Calculated properties

| formula | space group | case | theory | remark | result |
|---|---|---|---|---|---|
| BaSrCa$_{2}$Sb$_{2}$O | No. 107 | under biaxial strain of -3.6% in the (001) plane | PBEsol | without LO-TO splitting | highest zone-center phonon 331 cm-1 |
| In$_{2}$Al$_{2}$As$_{3}$Sb | No. 160 | ε_[1$\bar{1}$00] = +1%, uniaxial | r2SCAN | - | energy relative to the unstrained cell 0.682 meV/atom; uniaxial stress, positive in tension 0.831 GPa |